Computed values

At the DFT (PBEsol) level, ScTaV4 (space group F-43m) shows a density of states within about 0.2 eV of the Fermi level of 2.286 states/eV per atom.
According to DFT (LDA), hafnium tantalum molybdenum carbide (HfTa₂MoC₄) (space group Pmm2) has a density of states within about 0.2 eV of the Fermi level of 0.356 states/eV per atom.